Calculated properties

DFT-HSE06 run on ordered In0.25Al0.75P0.5As0.5 (space group P-4m2, tetragonal), Si_Al defect (next to 2 As and 2 P), on 1 of 12 sublattice sites finished: calculated ε(lowest unoccupied) − ε(highest occupied) = 0.000 eV
DFT (LDA) run on Ga6As5Sb (space group Pm, monoclinic), neutral V_Ga defect (site 6 of 6), 48-atom host supercell finished: calculated ε(lowest unoccupied) − ε(highest occupied) = 0.000 eV
r2SCANh run on In2Al2PAs3 (space group P-4m2), neutral P-on-In antisite, 32-atom cell finished: calculated ε(lowest unoccupied) − ε(highest occupied) = 0.519 eV
DFT-PBEsol run on CdCuAgSiSe4 (space group I-4, tetragonal), Bi_Cd defect, on 1 of 4 sublattice sites finished: calculated ε(lowest unoccupied) − ε(highest occupied) = 0.000 eV
DFT-HSE06 run on BaCa3Pd (space group I4mm), neutral Pd vacancy, 25-atom cell finished: calculated ε(lowest unoccupied) − ε(highest occupied) = 0.000 eV
DFT-HSE06 run on UO3 (space group P212121), H substituting for O (site 1 of 3), 1 in 24 finished: calculated ε(lowest unoccupied) − ε(highest occupied) = 1.887 eV, net magnetic moment of the simulation cell (spin only) = 1 Bohr magnetons, highest spin magnetic moment among all atomic sites = 1.064 Bohr magnetons
DFT-r2SCAN run on ordered InAs0.5Sb0.5 (space group Pmc2_1, orthorhombic), neutral In_Sb defect, 32-atom host supercell finished: calculated ε(lowest unoccupied) − ε(highest occupied) = 0.000 eV
N12 run on AgAlSnSe4 (space group Imma), Si substituting for Al, 1 in 4 finished: calculated ε(lowest unoccupied) − ε(highest occupied) = 0.000 eV
TPSS run on Ag2CdSnS2Se2 (space group Fmm2) finished: calculated ε(lowest unoccupied) − ε(highest occupied) = 0.121 eV
SOGGA11 run on ordered MoSe1.5Te0.5 (space group R3m, rhombohedral), neutral V_Se defect (site 3 of 3), 24-atom host supercell finished: calculated ε(lowest unoccupied) − ε(highest occupied) = 0.075 eV
rVV10 run on 4H-SnS2 (space group P63mc), B substituting for Sn, 1 in 8 finished: calculated ε(lowest unoccupied) − ε(highest occupied) = 0.000 eV
DFT-PBEsol run on ordered In0.5Al0.5Se (space group Cc, monoclinic), Bi_Se defect (site 2 of 2), on 1 of 16 sublattice sites finished: calculated ε(lowest unoccupied) − ε(highest occupied) = 0.000 eV
DSH run on Ga2CdO4 (space group P-42m, tetragonal), neutral V_Cd defect, 28-atom host supercell finished: calculated ε(lowest unoccupied) − ε(highest occupied) = 3.329 eV, net magnetic moment of the simulation cell (spin only) = 2 Bohr magnetons, highest spin magnetic moment among all atomic sites = 0.483 Bohr magnetons
HSE12s run on GaIn6NAs6 (space group Cm, monoclinic), neutral In_As defect (site 3 of 6), 42-atom host supercell (remark: doubtful: the moment doesn't fit the electron count, so bands are partly filled on this k-mesh) finished: calculated ε(lowest unoccupied) − ε(highest occupied) = 0.000 eV, net magnetic moment of the simulation cell (spin only) = 1.5 Bohr magnetons, highest spin magnetic moment among all atomic sites = 0.196 Bohr magnetons
DFT-r2SCAN run on rhombohedral perovskite AlBiO3, Cd_Bi defect, on 1 of 8 sublattice sites (remark: doubtful: a missing or small moment may come from starting with too little spin, or none) finished: calculated ε(lowest unoccupied) − ε(highest occupied) = 0.000 eV
r2SCAN-L run on ordered Sn0.1875Si0.8125 (space group Pm, monoclinic), Ge_Si defect (site 4 of 13), on 1 of 26 sublattice sites finished: calculated ε(lowest unoccupied) − ε(highest occupied) = 0.192 eV
BEEF-vdW run on ordered Sn0.125Ge0.125Si0.75 (space group Pmm2, orthorhombic), C_Ge defect, on 1 of 4 sublattice sites finished: calculated ε(lowest unoccupied) − ε(highest occupied) = 0.146 eV
TM run on hexagonal WSi2 (space group P6_222, hexagonal), Tl_Si defect, on 1 of 18 sublattice sites finished: calculated ε(lowest unoccupied) − ε(highest occupied) = 0.000 eV
DFT-HSE06 run on Sr3V2AsO7 (space group Cm), close pair finished: calculated ε(lowest unoccupied) − ε(highest occupied) = 1.336 eV
DFT-HSE06 run on MgB4 (space group Pnma), Sb substituting for Mg, 25% Sb finished: calculated ε(lowest unoccupied) − ε(highest occupied) = 0.000 eV
DFT-PBEsol run on Al4In2PSb5 (space group P1, triclinic), neutral P_Al defect (site 1 of 4), 24-atom host supercell finished: calculated ε(lowest unoccupied) − ε(highest occupied) = 0.000 eV
DFT-PBEsol run on AlN (space group F-43m, cubic), Co_Al defect, x_Co = 3.7% finished: calculated ε(lowest unoccupied) − ε(highest occupied) = 0.000 eV
DFT-PBEsol run on LiSeAsS (space group Pm), neutral Li-on-S antisite, 48-atom cell finished: calculated ε(lowest unoccupied) − ε(highest occupied) = 0.000 eV, calculated widest gap in the density of states around E_F = 0.200 eV
DFT-PBEsol run on In2CuAsSe2 (space group I-4m2, tetragonal) finished: calculated ε(lowest unoccupied) − ε(highest occupied) = 0.000 eV